{"compound": "orthorhombic ordered Zr₀.₅Ti₀.₅Si", "space_group": "Pmc2₁", "method": "PBEsol", "remark": "doubtful: it includes the strain energy of another functional's geometry", "ΔE_f [eV per atom]": -0.9}